DFT results

bond-breaking attack of two HF on the Si–Si bond of the Si model cluster SiH(SiH₃)₂-SiH₃ in water, with 3 extra water molecules treated explicitly, 1 mol L⁻¹ preassembled etchant, via an associative pathway
functional: r2SCAN-D4/SMD//B3LYP-D4
remark: this method missed its lab check
activation free energy at 25 °C (largest rise from the reactants or any earlier minimum): 133.3 kJ/mol
log10 of the pseudo-first-order Eyring rate constant per bond in s⁻¹ at 25 °C and 1 mol/L preassociated etchant: -10.6

aqueous-phase Si–N bond rupture by the OH⁻ ion at a corner SiF-NH linkage (silicon nitride modelled as a Si₄(NH)₆ cage with H on its other corners), 1 M etchant, 3 more waters treated explicitly, associative channel
functional: ωB97M-V/SMD//B3LYP-D4
remark: this method missed its lab check; ωB97M-V's Si-N barriers are far below those from measured etch rates
activation free energy at 25 °C (largest rise from the reactants or any earlier minimum): 51.0 kJ/mol
log10 of the reaction rate per bond in 1/s from the Eyring equation at 25 °C with 1 M etchant: 3.9
log k_2 (Eyring, per bond, k_2 in M⁻¹ s⁻¹, 25 °C, infinite dilution): 3.9

aqueous Ge(SiH₃)₂(OH)-SiH₃ + F⁻ reaction (Ge–Si cleavage, SiGe cluster model), 1 M etchant, 3 more waters treated explicitly, direct channel with no intermediate adduct, distinct from the lowest-lying path found
functional: LC-ωPBE-D3(BJ)/SMD//B3LYP-D4
remark: this method missed its lab check; rough, as a constrained structure stands in for a saddle; ωB97M-V's barriers for Ge and SiGe are far above those from measured etch rates
activation free energy at 25 °C (largest rise from the reactants or any earlier minimum): 166.0 kJ/mol

aqueous Ge(SiH₃)(OH)₂-SiH₃ + F⁻ reaction (Ge–Si cleavage, SiGe cluster model), 1 further explicit water, etchant at 1 mol/L, an alternative to the lowest path found, associative path
functional: ωB97M-V/SMD//B3LYP-D4
remark: this method missed its lab check; with so few waters the separated reactants lie too high, so the etchant seems too reactive; ωB97M-V's barriers for Ge and SiGe are far above those from measured etch rates
activation free energy at 25 °C (largest rise from the reactants or any earlier minimum): 100.1 kJ/mol

HF₂⁻-mediated Si–N bond breaking in the Si(OH)₃-N(SiH₃)₂ cluster model of silicon nitride in water, 3 additional explicit waters, etchant concentration 1 mol/L, associative mechanism, alternative to the lowest-energy path located
functional: PBE0-D3(BJ)/SMD//B3LYP-D4
remark: this method missed its lab check; ωB97M-V's Si-N barriers are far below those from measured etch rates
activation free energy at 25 °C (largest rise from the reactants or any earlier minimum): 77.3 kJ/mol

splitting of Si(OSiH₃)₂(CH₃)–OSiH₃ (a cluster mimicking low-k organosilica) at the Si–O bond by H₂F₃⁻ under aqueous conditions, 1 M etchant, 3 more waters treated explicitly, associative channel
functional: LC-ωPBE-D3(BJ)/SMD//B3LYP-D4
remark: this method missed its lab check
activation free energy at 25 °C (largest rise from the reactants or any earlier minimum): 78.1 kJ/mol
log10 of the reaction rate per bond in 1/s from the Eyring equation at 25 °C with 1 M etchant: -0.9

breaking of the silicon-silicon bond in Si(OH)₃-SiH₃ (a molecular model of silicon) by liquid water, 1 further explicit water, in pure water, associative path
functional: ωB97M-V/C-PCM//B3LYP-D4
remark: this method missed its lab check
activation free energy at 25 °C (largest rise from the reactants or any earlier minimum): 123.6 kJ/mol
per-bond log10 TST rate (rate in s⁻¹) in water alone at T = 25 °C: -8.9

acidic Ta–O hydrolysis (cluster: TaO(OH)₂-OTaO(OH)₂, model for: Ta₂O₅, etchant: aq. H₃O⁺), no further explicit waters, etchant at 1 mol/L, hydrolysis
functional: LC-ωPBE-D3(BJ)/SMD//B3LYP-D4
remark: this method missed its lab check; the metal has fewer neighbors than in many solids, so may react far more easily than its film; the metal may hold too few waters; with so few waters the separated reactants lie too high, so the etchant seems too reactive; ωB97M-V's barriers on metals are below measured ones; forms with a further bridge, which can be much lower, were left out
activation free energy at 25 °C (largest rise from the reactants or any earlier minimum): 60.8 kJ/mol
log10 of the reaction rate per bond in 1/s from the Eyring equation at 25 °C with 1 M etchant: 2.1